Within optB88-vdW//rev-vdW-DF2, AlCl3* → AlCl2* + Cl* on the Al-terminated Al3Ti(110) surface with 3.6 CH3CH(CH3)O/nm² preadsorbed (1.4 nm² cell) (remark: the same calculation in rev-vdW-DF2 missed its lab check on clean surfaces' barriers; the layer rearranges into a higher form than its reference, and a lower one may exist; no saddle was found on the path) is found to have an E_max(proposed path) − E(gas-phase reactant) of -1.85 eV and a shift in the gas-referenced energy maximum of the proposed path relative to the clean surface of -0.05 eV.

the reaction Cl2* → 2 Cl* on Si-terminated NiSi2(111) was studied in RPBE//rev-vdW-DF2 (remark: no saddle, as the path falls straight to the products; a reactant or product has no intact minimum), where its E_max(proposed path) − E(gas-phase reactant) equals 0.12 eV.

H2O2* → 2 OH* on O-precovered Mo(110) (10.7 O/nm²) (1.12 nm² cell) was studied in rev-vdW-DF2 (remark: this method missed its lab check on clean surfaces' barriers; the layer has a lower arrangement that the search missed; any barrier to entering the layer is left out; no saddle, as the path falls straight to the products; the top lies below the separated reactants or products), where its E_max(proposed path) − E(gas-phase reactant) equals -0.93 eV.

Within r²SCAN+rVV10//rev-vdW-DF2, the Al(C2H5)2I* → Al(C2H5)2* + I* step on a θ-CuAl2(101) slab with mixed Al/Cu termination (remark: the same calculation in rev-vdW-DF2 missed its lab check; no saddle was found on the path; the top lies below the separated reactants or products) is found to have an E_max(proposed path) − E(gas-phase reactant) of -1.94 eV.

AlCl3* → AlCl2* + Cl* on Ta-precovered, Al-terminated Al3Ta(110) (17.9 Ta/nm²) (1.4 nm² cell) was studied in optB88-vdW//rev-vdW-DF2 (remark: the same calculation in rev-vdW-DF2 missed its lab check on clean surfaces' barriers; no saddle, as the path falls straight to the products; a reactant or product has no intact minimum; further bonds break past the saddle), where its E_max(proposed path) − E(gas-phase reactant) equals -4.39 eV.

HCl_ads → Cl_ads + H_ads on NiAl(100), Al-terminated was studied in optB88-vdW//rev-vdW-DF2 (remark: the same calculation in rev-vdW-DF2 missed its lab check; probably too high; no saddle, as the path falls straight to the products; a reactant or product has no intact minimum), where its E_max(proposed path) − E(gas-phase reactant) equals -0.53 eV.

Within RPBE//rev-vdW-DF2, the reaction Rh(C2H4)2(acac)* → Rh(C2H4)(acac)* + C2H4* on Rh(111) precovered with 7.6 CO per nm² (1.57 nm² cell, acac: acetylacetonate) (remark: the barrier may be far too high, as the path may not begin at the reactant's lowest pose; a lower path may have been missed; any barrier to entering the layer is left out; no saddle was found on the path) is found to have an E_max(proposed path) − E(gas-phase reactant) of 2.59 eV.

Co(CO)3(NO)* → Co(CO)2(NO)* + CO* on I-precovered (4.3 nm⁻²) Co/Si-terminated CoSi(100) (1.17 nm² cell) was studied in rev-vdW-DF2 (remark: this method missed its lab check on clean surfaces' barriers; the barrier may be far too high, as the top wasn't joined to the reactant; any barrier to entering the layer is left out; no saddle, as the path falls straight to the products), where its E_max(proposed path) − E(gas-phase reactant) equals -1.04 eV.

I2* → 2 I* on W(110) was studied in optB88-vdW//rev-vdW-DF2 (remark: the same calculation in rev-vdW-DF2 missed its lab check; no saddle, as the path falls straight to the products; a reactant or product has no intact minimum), where its E_max(proposed path) − E(gas-phase reactant) equals -2.29 eV.